When the H3PO4-facilitated reaction of water with Si(OH)3-F that breaks the Si–F bond in aqueous solution (1 M etchant, 3 more waters treated explicitly, associative channel) is calculated with PBE0-D3(BJ)/SMD//B3LYP-D4 (remark: this method missed its lab check; in ωB97M-V/SMD it lies below a neighboring minimum, so is no barrier from that side), the Gibbs energy ΔG of transition state 2 (transfer of hydrogen) relative to the infinitely separated reactants at 25 °C is 47.7 kJ mol⁻¹.

We ran ωB97M-V/SMD//B3LYP-D4 on the wet-etch step in which aqueous OH⁻ breaks the Si-Ge bond of the SiGe cluster model Si(GeH3)(OH)2-GeH3 (1 M etchant, 3 more waters treated explicitly, associative channel) (remark: this method missed its lab check; in ωB97M-V/SMD it lies below a neighboring minimum, so is no barrier from that side) and found that its Gibbs free energy of TS2 (Si–Ge bond cleavage) relative to the separated reactants at 25 °C is -7.5 kJ mol⁻¹.

When the oxidation of the Si–H bond in SiHF2-H by HO2⁻ in water (stepwise oxidation mechanism, 3 additional explicit waters, etchant concentration 1 mol/L) is calculated with ωB97M-V/SMD//B3LYP-D4 (remark: this method missed its lab check; in ωB97M-V/SMD it lies below a neighboring minimum, so is no barrier from that side), the free energy of the second transition state (2 hydrogen transfers) with respect to the isolated reactants at 25 °C is 4.5 kJ mol⁻¹.

We ran PBE0-D3(BJ)/SMD//B3LYP-D4 on the aqueous cleavage of the Si-N bond of Si(NH2)2F-NHSiH3 (a cluster model of silicon nitride) by H2O2 (keeping its O-O bond) (1 M etchant, 3 more waters treated explicitly, associative channel) (remark: this method missed its lab check; in ωB97M-V/SMD it lies below a neighboring minimum, so is no barrier from that side; a structure keeps a stray imaginary mode) and found that its Gibbs energy ΔG of transition state 2 (transfer of hydrogen) relative to the infinitely separated reactants at 25 °C is 37.6 kJ mol⁻¹.

We ran LC-ωPBE-D3(BJ)/SMD//B3LYP-D4 on the reaction of H2SO4 with Ti(OH)3–OTi(OH)3 (model compound for TiO2) that cleaves the Ti–O linkage in aqueous solution (1 M pre-complexed etchant, +3 explicit H2O, new metal-ligand bond forms first) (remark: this method missed its lab check; in ωB97M-V/SMD it lies below a neighboring minimum, so is no barrier from that side; includes the metal's uptake of water; the metal may hold too few waters; forms with a further bridge, which can be much lower, were left out) and found that its Gibbs free energy of TS2 (Ti–O bond cleavage) relative to the separated reactants at 25 °C is -21.0 kJ mol⁻¹.

When the breaking of the Si-O bond of Si(OH)F2-OH with H3PO4 as the aqueous etchant (1 M etchant, 3 more waters treated explicitly, associative channel) is calculated with ωB97M-V/SMD//B3LYP-D4 (remark: this method missed its lab check; in ωB97M-V/SMD it lies below a neighboring minimum, so is no barrier from that side), the Gibbs energy ΔG of transition state 2 (transfer of hydrogen) relative to the infinitely separated reactants at 25 °C is 22.6 kJ mol⁻¹.

We ran LC-ωPBE-D3(BJ)/SMD//B3LYP-D4 on the aqueous cleavage of the Si-O bond of SiF2-O in the ring SiF2O(SiH2O)4 (a cluster model of SiO2) by water (helped by H3PO4) (3 further explicit waters, etchant at 1 mol/L, associative path) (remark: this method missed its lab check; in ωB97M-V/SMD it lies below a neighboring minimum, so is no barrier from that side) and found that its Gibbs energy ΔG of transition state 2 (transfer of hydrogen) relative to the infinitely separated reactants at 25 °C is 35.0 kJ mol⁻¹.

We ran DLPNO-CCSD(T)/CBS//B3LYP-D4 plus ωB97M-V/SMD solvation on the wet-etch reaction in which aqueous F⁻ breaks the Si-Si bond of silicon modeled as a SiH(SiH3)(OH)-SiH3 cluster (1 M etchant, 3 more waters treated explicitly, associative channel) (remark: this method missed its lab check; no saddle was found, so a constrained structure stands in for it) and found that its free energy of the Si–Si cleavage transition state TS2 at 25 °C relative to the reactants at infinite separation is 63.8 kJ mol⁻¹.

We ran ωB97M-V/SMD//B3LYP-D4 on aqueous-phase Ge–O bond scission by HF + H3O⁺ in the GeO2 model cluster GeCl2(OH)-OGeH3 (3 more waters included explicitly, 1 mol dm⁻³ etchant with its components already associated, proceeds associatively) (remark: this method missed its lab check; in ωB97M-V/SMD it lies below a neighboring minimum, so is no barrier from that side) and found that its Gibbs energy ΔG of transition state 2 (transfer of hydrogen) relative to the infinitely separated reactants at 25 °C is 24.8 kJ mol⁻¹.

When the aqueous cleavage of the V-O bond of VO(OH)2-OVO(OH)2 (a cluster model of V2O5) by F⁻ (3 further explicit waters, etchant at 1 mol/L, a path on which the metal first binds the new group) is calculated with ωB97M-V/C-PCM//B3LYP-D4 (remark: this method missed its lab check; in ωB97M-V/SMD it lies below a neighboring minimum, so is no barrier from that side; includes the metal's uptake of water; the metal may hold too few waters; forms with a further bridge, which can be much lower, were left out), the free energy of the second transition state (2 hydrogen transfers) with respect to the isolated reactants at 25 °C is 4.1 kJ mol⁻¹.

We ran PBE0-D3(BJ)/SMD//B3LYP-D4 on the aqueous cleavage of the Si-N bond of SiCl(OH)2-NHSiH3 (a cluster model of nitride with leftover Cl) by HF (1 M etchant, 3 more waters treated explicitly, associative channel) (remark: this method missed its lab check; in ωB97M-V/SMD it lies below a neighboring minimum, so is no barrier from that side) and found that its Gibbs energy ΔG of transition state 2 (transfer of hydrogen) relative to the infinitely separated reactants at 25 °C is 7.9 kJ mol⁻¹.

When the aqueous-phase reaction of NH2O⁻ with SiH(SiH3)2-SiH3 (Si cluster model) that breaks the Si-Si bond (1 M etchant, 3 more waters treated explicitly, associative channel) is calculated with PBE0-D3(BJ)/SMD//B3LYP-D4 (remark: this method missed its lab check; no saddle was found, so a constrained structure stands in for it), the free energy of the Si–Si cleavage transition state TS2 at 25 °C relative to the reactants at infinite separation is 69.2 kJ mol⁻¹.

When the aqueous cleavage of the Si-Si bond of SiH3-SiH3 (a cluster model of silicon) by water (extra explicit H2O: 3, medium: pure water, mechanism: direct with no adduct) is calculated with ωB97M-V/C-PCM//B3LYP-D4 (remark: this method missed its lab check; in ωB97M-V/SMD it lies below a neighboring minimum, so is no barrier from that side), the free energy of the second transition state (2 hydrogen transfers) with respect to the isolated reactants at 25 °C is 116.3 kJ mol⁻¹.

We ran r2SCAN-D4/SMD//B3LYP-D4 on aqueous-phase Si–N bond breaking by H2SO4 in silicon nitride modeled by the Si(NH2)2F-NHSiH3 cluster (3 more waters included explicitly, 1 mol dm⁻³ etchant with its components already associated, proceeds associatively) (remark: this method missed its lab check; in ωB97M-V/SMD it lies below a neighboring minimum, so is no barrier from that side) and found that its Gibbs energy ΔG of transition state 2 (transfer of hydrogen) relative to the infinitely separated reactants at 25 °C is -41.4 kJ mol⁻¹, its G_rel of the 3rd TS (H transfer, T = 25 °C, zero at separated reactants) is -58.7 kJ mol⁻¹ and its G_rel (TS5, H transfer, 25 °C, zero at separated reactants) is -76.1 kJ mol⁻¹.

When aqueous Ge–Si scission in a GeH2(SiH3)-SiH3 cluster used to model SiGe (H2O as the attacking species, F⁻ as the assisting anion) (adduct-free direct pathway, 1 M etchant, 3 added explicit waters) is calculated with ωB97M-V/SMD//B3LYP-D4 (remark: this method missed its lab check; in ωB97M-V/SMD it lies below a neighboring minimum, so is no barrier from that side), the free energy of the second transition state (2 hydrogen transfers) with respect to the isolated reactants at 25 °C is 165.8 kJ mol⁻¹.

When the aqueous cleavage of the Si-N bond of Si(OH)2-NH in the ring Si(OH)2NH(SiH2NH) (a cluster model of silicon nitride) by water (microsolvated by 3 additional waters, in pure water, associative channel) is calculated with ωB97M-V/C-PCM//B3LYP-D4 (remark: this method missed its lab check; in ωB97M-V/SMD it lies below a neighboring minimum, so is no barrier from that side), the G_rel of the second TS (Si–N bond rupture with 3 H transfers, 25 °C, isolated reactants = 0) is 38.8 kJ mol⁻¹.